Ag2ScAlO4 (P2/c, no. 13), 2 + 2 superlattice
functional: hybrid DFT (HSE06)
mean bond length at the Al site for 6-fold coordination: 1.939 Å
mean bond length at the Sc site for 6-fold coordination: 2.102 Å